First-principles data

## amorphous In-Ga-Zn-O (In:Ga:Zn = 2:1:3), Zn atom (bonded to 4 O; to 5 O without the defect; 2.53 Å from the defect) at an O vacancy holding one H (charge -1; as H on metal; the missing O was bonded to 2 In, 1 Ga and 1 Zn; nearest metals In at 2.0 Å, In at 2.2 Å, Zn at 2.5 Å, Ga at 3.0 Å and Zn at 3.1 Å)
LAK on r2SCAN geometries results
remark: such values missed their lab check; a learned potential made the glass; metals trap two of the electrons, and in HSE06 such forms are almost never as stable as charge +1
quadrupole coupling C_Q of ⁶⁷Zn: -34.2 MHz